Calculated properties

PdSn3 (Cmce), r2SCAN structure, axes b < c < a | r2SCAN + SOC | G/A (ballistic) across (111): 0.380 ×10¹⁵ S/m²
3C-SiC (F-43m), vacancy of C next to a vacancy of Si, 3C polytype, charge -1, spin 1/2, about Cs symmetry, nucleus: C with 4 Si at 1.88 to 1.91 Å, 2.94 Å from the atom with the most spin, mean of 2 alike | PBEsol on HSE06 geometries | ¹³C isotropic hyperfine parameter a_iso: 12.0 MHz | axial component b of the carbon-13 hyperfine tensor (A∥ = a + 2b): 3.59 MHz | Voronoi spin population of the atom: 0.034 electrons
Ru(0001)-(2×2) with 0.25 ML of O in hcp sites, Hf atom (bonded to 4 Br, and to O and 2 Ru of the surface) of intact adsorbed HfBr4, coverage 0.99 per nm² | PBEsol ΔSCF on r2SCAN+rVV10 geometries (remark: its lab check passed, but had no case like this; partly dissociated, with a bond stretched by over 18%; its calibration, in a metal, may not carry over; a bond of the surface opens; less sure for a transition metal in a compound) | BE(Hf 4f7/2) relative to the Fermi edge with single-line experimental calibration: 15.52 eV
amorphous In-Ga-Zn oxide (In:Ga:Zn = 3:1:1), H atom (neighbours Ga at 1.86 Å (which has 4 O), In at 2.29 Å (5 O); nearest O at 2.54 and 2.61 Å) at an O vacancy holding one H (charge +1; as H on metal; the missing O was bonded to 3 In and 1 Ga; nearest metals Ga at 2.0 Å, In at 2.3 Å, In at 2.4 Å, In at 2.5 Å and In at 2.9 Å) | r2SCAN (remark: such values missed their lab check, which had only other elements; a learned potential made the glass) | ²H quadrupole coupling constant C_Q: 0.016 MHz | quadrupolar asymmetry: 0.32